Calculated properties

When La-doped monoclinic Hf0.5Zr0.5O2 (P21/c) with 6.25% of cation sites doped, charge-compensating O vacancies on 1.56% of O sites and uncompensated O vacancies on a further 1.56% (stress-free, Hf15Zr15La2O62 SQS supercell, one configuration) is calculated with r2SCAN+rVV10 (remark: not checked against measurements), the short lattice constant of the pseudocubic cell is 5.118 angstrom, the b_pc (a_pc ≤ b_pc ≤ c_pc) is 5.240 angstrom and the largest of the three pseudocubic cell lengths is 5.283 angstrom.
When monoclinic P21/c HfO2 doped with 18.8% Ge on the cation sites (stress-free, Hf26Ge6O64 SQS supercell, one configuration) is calculated with r2SCAN+rVV10 (remark: not checked against measurements; the monoclinic phase is strongly distorted), the short lattice constant of the pseudocubic cell is 5.038 angstrom, the b_pc (a_pc ≤ b_pc ≤ c_pc) is 5.048 angstrom and the largest of the three pseudocubic cell lengths is 5.338 angstrom.
When P21/c ZrO2 with 3.12% of the cations replaced by Sr, charge-balanced by O vacancies at 1.56% site concentration (epitaxially strained to the (001) plane of the polar phase at -2% biaxial strain, in its own lowest-energy orientation, single Zr31SrO63 SQS) is calculated with DFT (PBEsol) (remark: not checked against measurements), the short lattice constant of the pseudocubic cell is 4.954 angstrom, the b_pc (a_pc ≤ b_pc ≤ c_pc) is 5.161 angstrom and the largest of the three pseudocubic cell lengths is 5.381 angstrom.
We ran DFT (PBEsol) on P21/c Hf0.5Zr0.5O2 with 3.12% of the cations replaced by Sr, charge-balanced by O vacancies at 1.56% site concentration (epitaxially strained to the (111) plane of the polar phase at +1% biaxial strain, in its own lowest-energy orientation, single Zr16Hf15SrO63 SQS) (remark: not checked against measurements) and found that its short lattice constant of the pseudocubic cell is 4.934 angstrom, its b_pc (a_pc ≤ b_pc ≤ c_pc) is 5.098 angstrom and its largest of the three pseudocubic cell lengths is 5.304 angstrom.